Calculated properties

- La₂Ta₂O₇Br₂ [C2/m, no. 12]: r²SCAN mean atomic volume 17 Å³/atom
- MgNb₄O₈ [F-43m, no. 216]: r²SCAN mean atomic volume 12 Å³/atom
- BaRh₄Al₄ [P4/mmm, no. 123]: r²SCAN mean atomic volume 18 Å³/atom
- Sr₄Mg₂WTeO₁₂ [R-3, no. 148]: r²SCAN+rVV10 mean atomic volume 12 Å³/atom
- ScInO3 [R3c]: HSE06 mean atomic volume 12 Å³/atom
- LiMgInTeO₆ [R3, no. 146]: r²SCAN mean atomic volume 11 Å³/atom
- Sc₃Ge₆SbTe₁₂ [P-1, no. 2]: r²SCAN+rVV10 mean atomic volume 29 Å³/atom
- Sr3LaO4 [Pm-3m]: r²SCAN+rVV10 mean atomic volume 17 Å³/atom
- LiScAg₂ [Fm-3m, no. 225]: r²SCAN mean atomic volume 18 Å³/atom
- YSc₂In₃Se₆ [P6₃/mcm, no. 193]: r²SCAN+rVV10 mean atomic volume 26 Å³/atom
- Li6HfZr2N6 [P-31m]: r²SCAN mean atomic volume 10 Å³/atom
- Na4BC11(BH4)2 [C2]: r²SCAN+rVV10 mean atomic volume 10 Å³/atom
- Cu(N₂)(AsF₆) [Pna2₁, no. 33]: r²SCAN+rVV10 mean atomic volume 14 Å³/atom
- Ac₆AgS₅ [P4/mmm, no. 123]: r²SCAN+rVV10 mean atomic volume 29 Å³/atom
- RbLaGeSeS₃ [P2₁, no. 4]: r²SCAN+rVV10 mean atomic volume 28 Å³/atom
- NaY3C2 [P63/mmc]: r²SCAN mean atomic volume 24 Å³/atom